HfZrTaTe$_{4}$Se$_{2}$ (#8); r²SCAN+rVV10; density of states within about 0.4 eV of the Fermi level: 0.381 states/eV per atom; energy of mixing from HfZrTaTe6 and HfZrTaSe6 in the Cm structure: 0.831 meV/atom
Ru$_{5}$NiAl$_{6}$ (#123), substitutional manganese impurity at the ruthenium site (site 3 of 3), substituted fraction x = 1/20; r²SCAN+rVV10; density of states within about 0.4 eV of the Fermi level: 0.556 states/eV per atom; spin polarisation near the Fermi level: -2.19 %; net spin moment of the cell: 3.474 μB; largest spin moment on one atom: 3.349 μB
Mg$_{5}$CuZn$_{4}$ (#123); HSE06; density of states within about 0.4 eV of the Fermi level: 0.242 states/eV per atom
Sc$_{4}$Cu$_{2}$GaAl (#166), substitutional lead impurity at the aluminum site, substituted fraction x = 1/4; HISS; density of states within about 0.4 eV of the Fermi level: 0.406 states/eV per atom
hexagonal Laves phase GdOs$_{2}$; PBEsol+SOC; density of states within about 0.4 eV of the Fermi level: 0.931 states/eV per atom; largest spin moment on one atom: 6.755 μB; largest orbital moment on one atom, in size: 0.036 μB
CdSn3Se4 (P4/mmm), Ge substituting for Sn (site 2 of 2), 1 in 12; AM05 (remark: doubtful: the cells may differ in a second way, such as a distortion that only some of them made, so their differences needn't come from the stated change); density of states within about 0.4 eV of the Fermi level: 0.062 states/eV per atom
TaRu$_{3}$Si$_{2}$ (#123), neutral carbon interstitial, 24 atoms per supercell; r²SCAN+SOC; density of states within about 0.4 eV of the Fermi level: 0.336 states/eV per atom
In$_{3}$Ga$_{3}$P$_{2}$Sb$_{4}$ (#8), neutral phosphorus vacancy defect (site 1 of 2), 36 atoms per supercell; r2SCAN; density of states within about 0.4 eV of the Fermi level: 0.222 states/eV per atom